Computed values

compound	symmetry	case	functional	remark	result
rhombohedral Sn$_3$TeSe$_8$	R$\bar{3}$m, No. 166	-	rVV10	without LO-TO splitting	top optical phonon 222 cm⁻¹
rhombohedral BaNi$_2$Cd	R$\bar{3}$m, No. 166	-	DFT-LDA	-	energy of formation -0.07 eV per atom
trigonal ScGeTe$_3$	P$\bar{3}$1m, No. 162	-	r²SCAN+D3(BJ)	-	energy of formation -0.78 eV per atom
tetragonal Ag$_2$TlBSe$_4$	I$\bar{4}$, No. 82	-	r²SCAN+rVV10	doubtful: it includes the strain energy of another functional's geometry	energy of formation -0.17 eV per atom
CuCdInS3	Cm	-	HISS	-	calculated band gap 1.73 eV
orthorhombic NiGe	Pnma, No. 62	-	r²SCAN+rVV10	-	density of states within about 0.2 eV of the Fermi level 0.296 states/eV per atom
monoclinic Ta$_2$VMnCo$_2$	C2/m, No. 12	-	DFT (PBEsol)	-	density of states within about 0.2 eV of the Fermi level 1.258 states/eV per atom; spin polarisation near the Fermi level -9.51 %; largest spin moment on one atom 0.753 μB
triclinic GaBrI$_2$	P$\bar{1}$, No. 2	pressurized to 8 GPa	HSE06+D3	-	calculated band gap 1.94 eV